We ran r²SCAN+rVV10 on the band of the Sb-H stretch of SbH2 bonded to Si (2 modes per cell) at the reacting site after the step SbH3(g) → SbH2* + H* (at two bonded surface atoms (bare Si and bare Si)) on otherwise H-terminated Si(110) (simulation cell of 1.3 nm²) (remark: the product may have lower forms) and found that its lower end of the band's harmonic frequency range is 1919 cm^-1, its harmonic frequency ω of the band's highest-frequency mode is 1936 cm^-1, its harmonic vibrational frequency for an electric field normal to the surface is 1921 cm^-1 and its IR frequency in the harmonic approximation, with the E-field along the surface is 1926 cm^-1.